{"formula": "cubic RbCl", "sg": "Pm3̄m, cubic", "xc": "PBE+D3(BJ)", "remark": "doubtful: it includes the strain energy of another functional's geometry", "E_form [eV/atom]": -2.08, "expt.": "RbCl (B1, Fm-3m): formation enthalpy -435.4 kJ/mol (298.15 K)"}
{"formula": "L10 CoPt(1 1 0) surface", "case": "9.4 Å slab", "xc": "PBEsol", "E_surf [J/m^2]": 2.59}